Simulation summary

Q: What does r²SCAN+rVV10 give for C11H8AuCl2N in Cc?
A: The computed lowest direct bandgap including spin-orbit interaction is 2.70 eV.

Q: What does r²SCAN give for ZrPbSr2O6 in P2_1/c?
A: The computed lowest direct bandgap including spin-orbit interaction is 3.06 eV.

Task: estimate the r²SCAN result for SnPt2Ti2Ge in Pm.
Answer: computed lowest direct bandgap including spin-orbit interaction 0.89 eV

Q: What does r²SCAN give for Cs2PtH4 in P42/mnm?
A: The computed lowest direct bandgap including spin-orbit interaction is 3.33 eV.